DFT results

r2SCAN+U run on TlHgFeF₆ (P3̄1c) finished: magnetization M = 0.00 μ_B/atom
r²SCAN run on Gd(OH)₂Cl (P2₁/m) finished: magnetization M = 0.00 μ_B/atom